Simulation summary

KLu2AgS4 (R3m) was studied in r2SCAN, where its enthalpy of formation equals -1.82 eV/atom. Within r2SCAN+rVV10, BaPbSnF6 (Cmcm) is found to have a calculated band gap E_g of 3.73 eV. Within r2SCAN+rVV10, ThZnPN (R-3m) is found to have a net magnetic moment μ of 0.00 μB per atom. The (001) surface of RaNi12B6 (Cmc21) (spin polarization neglected) was studied in r2SCAN, where its surface formation energy equals 1.89 J m-2.